First-principles data

[ωB97M-V//r2SCAN+rVV10] a-SiO2 with a surface OH coverage of 4.1 per nm², bis(acetylacetonato)dicarbonylruthenium adsorbed on a full inhibitor layer of (dimethylamino)trimethylsilane (bound by SiMe3(NMe2) + H* → SiC3H9* + C2H7N; 2.8 per nm²), in-plane cell area 1.45 nm² (remark: not checked against measurements; one patch of a glass that a learned potential made; the slab has a lower form): non-dissociative adsorption energy (negative if bound) = -0.94 eV